At the hybrid DFT (HSE06) level, nitrogen incorporated on the oxygen sublattice paired with nitrogen incorporated on the oxygen sublattice (N_O–N_O) in HfO2 [Pca21, #29] shows a μ_spin(q = +3) of 1 μB, a μ_spin(q = +1) of 1 μB and a μ_spin(q = -2) of 0 μB.